Computed values

Crystal & Symmetry & System & Method & Remark & Result \\
\hline
monoclinic Sc₆SnGeSe₄ & C2/m, no. 12 & - & DFT-HSE06 & - & DOS within ~0.4 eV of E_F 0.340 states/eV per atom \\
WRuIr2O8 & Cmm2 & +3% uniaxial strain along [100] & AM05 & - & DOS within ~0.4 eV of E_F 0.517 states/eV per atom \\
orthorhombic HfCoSi & Pnma, no. 62 & (010) biaxial strain, ε_∥ = +2%, ε_⊥ = 0 & rMS-RPBEl & - & DOS within ~0.4 eV of E_F 0.662 states/eV per atom \\
hexagonal Cu₂GaFeO₄ & P6̄m2, no. 187 & - & PBEsol+SOC & - & DOS within ~0.4 eV of E_F 0.452 states/eV per atom; largest local magnetic moment (spin contribution) 3.534 μB; maximum absolute site-resolved orbital moment m_orb 0.039 μB \\
Chevrel-phase UMo₆S₈ & - & (101̄0) biaxial strain, ε = +1% & SOGGA11 & - & DOS within ~0.4 eV of E_F 0.479 states/eV per atom; degree of spin polarisation around E_F 74.26 %; largest local magnetic moment (spin contribution) 2.110 μB \\
TaVAl6 & Cmmm & +2% biaxial strain in the (010) plane, other dimensions held & DFT-r2SCAN & - & DOS within ~0.4 eV of E_F 0.209 states/eV per atom; avg. in-plane stress (+ = tension) 6.593 GPa \\
monoclinic MnIrZn₄ & C2/m, no. 12 & - & DFT-HSE06 & - & DOS within ~0.4 eV of E_F 0.165 states/eV per atom; largest local magnetic moment (spin contribution) 4.257 μB \\
C4N5O3 & P-1 & at 4.5 GPa & HSE06+D3(BJ) & - & DOS within ~0.4 eV of E_F 0.150 states/eV per atom \\
tetragonal IrCo₂Ni₂ & P4/n, no. 85 & - & DFT (LDA) & - & DOS within ~0.4 eV of E_F 1.605 states/eV per atom; degree of spin polarisation around E_F -12.28 %; largest local magnetic moment (spin contribution) 1.392 μB \\
monoclinic Nb₄Co₃Ni₃Cu₂ & Pm, no. 6 & (001) biaxial strain, ε = -0.8% & DFT-r2SCAN & - & DOS within ~0.4 eV of E_F 1.156 states/eV per atom; strain-induced change in total energy 2.061 meV per atom; avg. in-plane stress (+ = tension) -3.368 GPa \\
V4GaS8 & F-43m & +0.75% biaxial strain in the (001) plane & LAK & - & DOS within ~0.4 eV of E_F 0.658 states/eV per atom \\
Ba3Nb2ZrO9 & P-3m1 & - & vdW-DF-cx & - & DOS within ~0.4 eV of E_F 0.234 states/eV per atom \\
hexagonal LuCo₃CuC & P6/mmm, no. 191 & +1.6% uniaxial deformation along [0001] & DFT-r2SCAN & - & DOS within ~0.4 eV of E_F 0.867 states/eV per atom; strain-induced change in total energy 2.782 meV per atom; σ_uniaxial (tensile > 0) 4.883 GPa \\
monoclinic CaCu₃Si₂ & C2/m, no. 12 & - & vdW-DF-cx & - & DOS within ~0.4 eV of E_F 0.398 states/eV per atom \\
Ruddlesden–Popper Sr₃V₂O₇ & - & P = 1.5 GPa & DFT-PBEsol & - & DOS within ~0.4 eV of E_F 0.296 states/eV per atom; largest local magnetic moment (spin contribution) 0.033 μB \\
CrPt12 & Im-3 & - & DFT-r2SCAN & not the ground state & DOS within ~0.4 eV of E_F 1.321 states/eV per atom; degree of spin polarisation around E_F 21.00 %; largest local magnetic moment (spin contribution) 2.817 μB \\